DFT results

With r²SCAN + Boltzmann transport with a constant mean free path, we obtain for CaPd$_2$Ge$_2$ (space group I4/mmm, No. 139) (structure optimized with r2SCAN) (remark: this method missed its lab check; the bands' parts of the mean Hall coefficient nearly cancel, so unequal scattering could change even its sign) a n$_H$(295 K) from the magnitude of the mean Hall coefficient of 10.5 ×10²² cm⁻³ and a μ$_H$(295 K) per nm of mean free path of 0.531 cm² V⁻¹ s⁻¹.
With r²SCAN molecular dynamics, we obtain for the recoil ejection of O from the surface of clean MgO(100) surface (kick 25° from the outward normal at a random open azimuth to the O atom, which has 5 O-Mg bonds to the surface and is outermost, 1.41 nm² cell at 0 K) (remark: not checked against measurements) a recoil energy threshold of 12.5 eV and a recoil threshold in units of the frozen-atom removal energy of 1.32.
Calculations on 2H-MoS$_2$ (P63/mmc) with 12.5% of the Mo atoms replaced by Ta (2.3×10²¹ cm⁻³) (bulk layered structure, periodically repeated neutral impurities, r2SCAN+rVV10 lattice of the pure host, spin-orbit coupling not included) with r²SCAN on r²SCAN+rVV10 geometries (remark: the same calculation in HSE06 missed its lab check) yield a conductivity effective mass along c for the undoped host with rigid bands at the same hole concentration of 1.17 m_0 and an optical effective mass perpendicular to the c axis of the undoped host in the rigid-band approximation at the same hole concentration of 0.885 m_0.
Calculations on aluminum (111) surface, bare before adsorption, with 7.3 × 10¹⁴ I atoms/cm² adsorbed (lateral cell area of 0.83 nm²) with r²SCAN+rVV10 (remark: a rebuilt layer, which a real surface needn't reach) yield an initial mean Bader charge of surface Al later bonded to 1 added I of 0.01 e, a Q$_{Bader}$ (mean, after modification) of surface Al bonded to 1 added I of 0.36 e, an initial mean bond distance to back-bonded Al neighbours, intact bonds, for surface Al that takes up 1 added I of 2.834 Å and an average length of the unbroken Al–Al back bonds after surface modification, for surface Al atoms with 1 added I attached of 2.849 Å.
Calculations on a silicon–vacancy defect pair (Si$_{\mathrm{Al}}$–V$_{\mathrm{N}}$) in 2H-aluminum nitride (ground-state structure at each charge state q) with DD-r²SCAN (remark: not checked against measurements) yield a defect relaxation volume for q = 0 of -2.1 Å3, a formation energy sensitivity to equibiaxial tensile strain in the (001) plane for the defect with charge 0, ∂E$_{form}$/∂ε of 272 meV/% and a strain derivative of the defect formation energy under uniaxial tension along [100], charge state 0 of 97 meV/%.
Calculations on Rh on Mo's site at the 1/2⟨111⟩ 71° mixed dislocation in Mo (space group Im-3m) (Burgers vector 1/2⟨111⟩, line along ⟨111⟩, glide plane (110), one defect per 8.1 Å of line) with PBEsol (remark: the same calculation in r2SCAN missed its lab check in other metals) yield a binding energy to the dislocation (positive = attractive) of 0.92 eV.
Calculations on the reaction O-H* + O-GaMe2* → (O)2GaMe* + CH4 (later ligand exchange; following O-H* + GaMe3 → O-GaMe2* + CH4; the grafted Ga is bonded to one O and one OH of the surface) on amorphous SiO$_2$ with a surface OH concentration of 4.1 per nm² (1.45 nm² slab cell) with HSE06-D3(BJ)//r²SCAN+rVV10 (remark: not checked against measurements; one patch of a glass that a learned potential made) yield a reaction energy ΔE$_r$ to the isolated products of 0.00 eV, a reaction energy to the separated products at the best site found of -0.13 eV, an energy of reaction to the adsorbed products (desorption not included) of -0.18 eV and a ΔE$_{des}$ of the gaseous product of 0.18 eV.
Calculations on Al-terminated θ-CuAl2(110) with one adsorbed Ru atom per cell (cut with its top layer 1.35 Å above the next (Al) layer, termination variant 1, 163 Å² surface cell) with r2SCAN (remark: not checked against measurements) yield a fraction of reflected electrons with conserved in-plane wavevector of 0.65 and an electron band-switching probability on reflection of 0.30.
With r²SCAN+rVV10, we obtain for tetragonal P42/nmc Hf$_{0.5}$Zr$_{0.5}$O$_2$ with Y substituting 3.12% of the cation sites and H substituting 1.56% of the anion sites (σ = 0, single SQS configuration, Zr$_{16}$Hf$_{15}$YO$_{63}$H) an average Bader charge per Y atom of 2.23 e, an average Bader charge per Hf atom of 2.73 e, an average Bader charge per Zr atom of 2.70 e, an average Bader charge per O atom of -1.36 e and an average Bader charge per H atom of -0.64 e.
Calculations on the gas-phase reaction SbH2Et → SbH2 + Et with r²SCAN-D4//PBE0-D3(BJ) yield a BDE at 298 K of 201.9 kJ/mol.
With HSE06, we obtain for arsenic at the cerium position (As$_{\mathrm{Ce}}$) in ceria (cerium dioxide) (space group Fm-3m, No. 225) (Δμ$_i$ = 0 for all elements, relative to the elemental phases) (remark: a hybrid suits this metal reservoir poorly; not checked against measurements) a formation energy with the Fermi level at midgap of 7.77 eV, a stable charge state q at midgap E$_F$ of 1 e, an E$_f$(q = +1, E$_F$ = E$_{VBM}$) of 5.96 eV and an E$_f$(q = 0, E$_F$ = E$_{VBM}$) of 8.92 eV.
With r²SCAN+rVV10//rev-vdW-DF2, we obtain for chd adsorbed on Si/Ti-terminated C54-TiSi2(131) (axes a < b < c) (chd: 1,3-cyclohexadiene) (remark: the same calculation in rev-vdW-DF2 missed its lab check on binding energies) a Gibbs free energy change on adsorption (harmonic) at 200 °C and 10 Pa of -0.60 eV, a Gibbs free energy change on adsorption (harmonic) at 300 °C and 10 Pa of -0.32 eV and a Gibbs free energy change on adsorption (harmonic) at 400 °C and 10 Pa of -0.04 eV.
Calculations on the reaction Ru(CH2CHCHCH2)(PhEt)* + O* → Ru(CH2CHCHCH2)* + cyclo[C(CH2CH3)(O)CHCHCHCHCH]* on Ru(0001) (PhEt: ethylbenzene) with harmonic transition-state theory on rev-vdW-DF2 (remark: this method missed its lab check on barriers; the path may rise further; only an estimate, as no saddle converged) yield a log10 k$_{fwd}$ (s⁻¹ per site, unit coverages) at 200 °C of -5.7, a log10 k$_{fwd}$ (s⁻¹ per site, unit coverages) at 300 °C of -2.4, a log10 k$_{fwd}$ (s⁻¹ per site, unit coverages) at 400 °C of -0.1 and a log10 of the reverse rate constant in s⁻¹ at 300 °C, per site at unit coverages of 1.3.
With harmonic transition-state theory on RPBE//rev-vdW-DF2, we obtain for the dissociation of adsorbed SiF$_2$I into adsorbed SiFI and F on Ni/Si-terminated NiSi(010) (b < a < c setting) a log10 k$_{fwd}$ (s⁻¹) at 200 °C of 7.2, a log10 k$_{fwd}$ (s⁻¹) at 300 °C of 8.2, a log10 k$_{fwd}$ (s⁻¹) at 400 °C of 8.8 and a log10 of the reverse rate constant in s⁻¹ at 300 °C, per site at unit coverages of 3.3.
With optB88-vdW//rev-vdW-DF2, we obtain for CH$_3$COH* dissociation to CH$_2$COH* + H* at the (111) surface of rhodium (remark: not checked against measurements) a surface reaction energy ΔE, each adsorbate in its own cell of -0.02 eV.
Calculations on an In atom (bonded to 6 O; 3.90 Å from the defect) at interstitial H (charge +1; as a hydroxyl; nearest metals Zn at 2.4 Å, Zn at 2.6 Å, In at 2.6 Å, In at 2.8 Å and In at 3.0 Å) in In-Zn-O in the amorphous phase (In:Zn at. ratio 1:1) with r2SCAN (remark: not checked against measurements; a learned potential made the glass; without the cell's charged background, about 0.2 eV higher per unit of positive charge; with the core hole its sign may differ) yield an initial-state ΔBE(In 1s) vs. the In mean in the defect-free film of 0.07 eV and an initial-state In 1s core-level binding energy shift relative to the same atom in the defect-free structure of 0.05 eV.
With r2SCAN, we obtain for a lithium–lithium defect pair (Li$_{\mathrm{Ga}}$–Li$_{\mathrm{Ga}}$) in beta-gallium(III) oxide (ground-state structure at each charge state q) (remark: not checked against measurements) a lowest eigenvalue of the elastic dipole tensor in charge state 0 (positive for lattice expansion) of -5.5 eV, a second-largest principal component of the elastic dipole tensor for charge state 0 (positive if the defect expands the lattice) of 5.1 eV and an elastic dipole tensor, max. principal value (q = 0, > 0 for expansion) of 19.2 eV.
With r2SCAN, we obtain for an In atom (neighbours O at 2.07, 2.19, 2.25, 2.26 and 2.59 Å; H at 1.84 Å; nearest metal In at 3.23 Å; 1.84 Å from the defect) at an O vacancy holding two H (charge 0; as two H on metals; the missing O was bonded to 4 In; nearest metals In at 2.0 Å, In at 2.1 Å, In at 2.9 Å, In at 3.2 Å and In at 3.6 Å) in glassy In$_2$O$_3$ (remark: not checked against measurements; a learned potential made the glass; the structure isn't a minimum in HSE06; with the core hole its sign may differ) an initial-state ΔBE(In 1s) vs. the In mean in the defect-free film of 0.54 eV and an initial-state In 1s core-level binding energy shift relative to the same atom in the defect-free structure of 0.27 eV.
Calculations on an O atom (bonded to 1 In, 1 Ga and 1 Zn; 3.52 Å from the defect) at an O vacancy holding two H (charge 0; as two H on metals; the missing O was bonded to 2 In, 1 Ga and 1 Zn; nearest metals Ga at 1.8 Å, In at 2.2 Å, In at 2.3 Å, Zn at 2.3 Å and In at 3.6 Å) in melt-quenched amorphous InGaZnO$_4$ (quench rate 270 K/ps) with r2SCAN (remark: such values missed their lab check; a learned potential made the glass) yield a ¹⁷O quadrupolar coupling constant C_Q of -5.43 MHz and a quadrupole asymmetry parameter η of 0.89.
Calculations on the first intermediate in the aqueous cleavage of the Si-N bond of Si(NH2)3-NHSi(NH2)3 (a cluster model of silicon nitride) by HF with H3O⁺ (3 further explicit waters, etchant at 1 mol/L, its parts already together, associative path; at this point: adduct) with B3LYP-D4/C-PCM yield an interatomic distance r(Si-N) for the bond to the departing group of 1.749 Å, a Si-F bond length (entering group) of 1.732 Å and an entering group–reaction centre–leaving group bond angle of 91 °.
With r2SCAN, we obtain for polar orthorhombic (Pca21) ZrO2 with Gd on 6.25% of the cation sites and compensating vacancies on 1.56% of the O sites ((111) film at 0% biaxial strain, one quasi-random Zr30Gd2O63 cell) (remark: not checked against measurements) a mean static dielectric constant at fixed strain of 27.3, an out-of-plane static relative permittivity of the film, strain-clamped of 26.5, a direction-averaged optical permittivity of 4.95, a long-axis (a) static dielectric constant, strain-clamped of 21.8, a b-axis static k value at fixed strain of 28.1 and an ε$_{cc}$(0) at fixed strain, c being the polar axis of 31.9.
Calculations on potassium at the aluminum position (K$_{\mathrm{Al}}$) in zinc-blende aluminum arsenide (space group F-43m, No. 216) with HSE06 yield a max. stable charge state q of 1 e and a lowest stable charge state of -2 e.
With RPBE, we obtain for Mn diffusion along the Σ3(111)[1-10] symmetric tilt GB in fcc Cu (remark: the same calculation in r2SCAN missed its lab check) a migration barrier of the Mn_Cu–V_Cu complex in the [1-10] direction of 0.62 eV and a migration barrier of the Mn_Cu–V_Cu complex in the [11-2] direction of 0.62 eV.
With r²SCAN-D4/SMD//B3LYP-D4, we obtain for the aqueous cleavage of the Al-N bond of [Al(OH)3-NH2]⁻ (a cluster model of AlN in an alkali) by H2O2 (keeping its O-O bond) (3 further explicit waters, etchant at 1 mol/L, a path on which the metal first binds the new group) (remark: this method missed its lab check; the change with temperature is unreliable; the metal has fewer neighbors than in many solids, so may react far more easily than its film; the metal may hold too few waters; ωB97M-V's barriers on metals are below measured ones) a per-bond log10 TST rate (rate in s⁻¹) for 1 M etchant at T = 80 °C of 7.0.
With r²SCAN-D4//ωB97X-D3(BJ), we obtain for the gas-phase dissociative ionization e⁻ + AlFBr2 → AlFBr⁺ + Br + 2 e⁻ (remark: not checked against measurements) an E$_{th}$ (thermochemical, 0 K) of 12.35 eV.
With transition-state theory on r²SCAN+rVV10, we obtain for one He atom in amorphous SiO$_2$ with one OH group per six Si atoms (Si$_{36}$O$_{75}$H$_6$ model) (remark: not checked against measurements; the glass is a bond-switching model; uncertain by an order of magnitude or more; a real film may be far more permeable) a median log10 gas permeability over 5 cells (mol·m⁻¹·s⁻¹·Pa⁻¹, dilute limit, 25 °C) of -17.4, a median log10 gas permeability over 5 cells (mol·m⁻¹·s⁻¹·Pa⁻¹, dilute limit, 200 °C) of -15.8 and a median log10 gas permeability over 5 cells (mol·m⁻¹·s⁻¹·Pa⁻¹, dilute limit, 400 °C) of -15.0.
With transition-state theory on r²SCAN+rVV10, we obtain for the reaction [C4H10O3P]H* + MoO2Cl2 → [C4H10O3P]MoOCl2(OH)* at a full inhibitor layer of butylphosphonic acid (bound by BuPO3H2 → PC4H10O3* + ½ H2; 5.4 per nm²) on clean W(110) surface (cell footprint 1.48 nm², gas pressure set to 10 Pa) (remark: not checked against measurements; the adsorbed precursor is ionized, so this holds only at about one per cell; with estimated vibrations) an Arrhenius E$_a$ of the reaction from the adsorbed state at 400 °C of 0.67 eV, a log10 of the prefactor of the reaction from the adsorbed state in s⁻¹ at 400 °C of 11.6, a log10 of the rate constant from the adsorbed state in s⁻¹ at 400 °C of 6.6 and a lg(r$_f$ / s⁻¹) per site, reverse reaction excluded, T = 400 °C of 1.5.
Calculations on an O atom (bonded to 1 In and 3 Zn; 2.96 Å from the defect) at interstitial H (charge +1; as a hydroxyl; nearest metals Zn at 2.3 Å, Zn at 2.3 Å, Zn at 2.7 Å, Zn at 2.7 Å and Ga at 2.8 Å) in amorphous multicomponent oxide with In, Ga and Zn cations in a mole ratio of 2:1:3 with HSE06 on r²SCAN geometries (remark: such values missed their lab check; a learned potential made the glass) yield a ¹⁷O quadrupolar coupling constant C_Q of 2.63 MHz.
Calculations on sphalerite-type Al$_{0.83}$Sc$_{0.17}$N with Lu occupying 12.5% of the cation sublattice (σ = 0, single SQS configuration, Al$_{34}$Sc$_8$Lu$_6$N$_{48}$) with r²SCAN+rVV10 (remark: not checked against measurements) yield a cell length a of 4.539 Å.
With PBE0-D3(BJ)//ωB97X-D3(BJ), we obtain for the Cl-loss channel forming LuCl$_2$⁻ in DEA to gaseous LuCl$_3$ (remark: not checked against measurements) an E$_{th}$ (thermochemical, 0 K) of 3.48 eV.
Calculations on gaseous CoI(CO) (name: carbonyliodocobalt) with binary-encounter-Bethe (BEB) theory on Hartree-Fock orbitals with an ωB97M-V threshold (remark: not checked against measurements; its ionization threshold is unsure; Hartree-Fock's electronic state may differ from DFT's) yield a peak total electron-impact ionisation cross-section of 10.3 Å² and an electron energy at the ionization cross section maximum of 70 eV.
Calculations on the gas-phase dissociative electron attachment e⁻ + MgCp2 → MgCp + Cp⁻ with r²SCAN-D4//ωB97X-D3(BJ) (remark: not checked against measurements) yield an E$_{th}$ (thermochemical, 0 K) of 1.62 eV.